Simulation summary

Within r2SCAN, Sr4CaSi2 (Pnma) (no spin) is found to have an average volume per atom of 42.2 Å³ per atom.

Within r2SCAN, TlGeSe3 (P1, No. 1) is found to have a calculated band gap Eg of 1.77 eV.

Within vdW-DF-cx, GaSe (Pmn21, No. 31) is found to have a magnetic moment per atom of 0.00 Bohr magnetons per atom.

Within r2SCAN+U+rVV10, Cr2OCl4 (C2/m, No. 12) is found to have a magnetic moment per atom of 0.00 Bohr magnetons per atom.

Within r2SCAN, Mn22GaB6 (Fm-3m) is found to have an incompressibility of 108 GPa.

Os3ZrB2 (P6/mmm, No. 191) was studied in r2SCAN, where its modulus of elasticity in shear equals 138 GPa and its modulus of elasticity equals 359 GPa.

MnZnO2 (P3m1, No. 156) was studied in r2SCAN+U, where its calculated lowest direct bandgap equals 0.79 eV.

BiV3Zr2 (P63/mmc, No. 194) was studied in r2SCAN, where its formation energy from the elements equals -0.14 eV atom⁻¹.

MoFe3O6 (Ia-3, No. 206) was studied in r2SCAN+U, where its modulus of elasticity in shear equals 72 GPa and its modulus of elasticity equals 194 GPa.

Within r2SCAN, Cd4BeO5 (P1) is found to have an average volume per atom of 12.6 Å³ per atom.

Within r2SCAN+U, FeZn3O4 (P21, No. 4) is found to have a largest atomic magnetic moment of 3.30 Bohr magnetons and a spontaneous magnetization of 0.00 T.

Within r2SCAN+rVV10, the (01-18) face of InBi2NaSe4 (R-3m, No. 166) is found to have a specific surface energy of 0.35 J/m2.